1. bertrandite Be₄Si₂O₇(OH)₂: r²SCAN+D3 ΔH_f -2.69 eV per atom